Calculated properties

r2SCAN gives a (112̄0) slab of AlB2-type zirconium diboride (d_slab = 4.7 Å) a vacuum work function of 3.97 eV. Measurements on ZrB2 (P6/mmm) find a work function of 3.7 eV (probably effective work function, type uncertain, thermionic emission).
PBEsol predicts that a (001) slab of vanadium disilicide (space group Fddd) (d_slab = 8.3 Å) has a vacuum work function of 4.26 eV. Experiment gives VSi2 (P6222) a work function of 3.2 eV (298 K).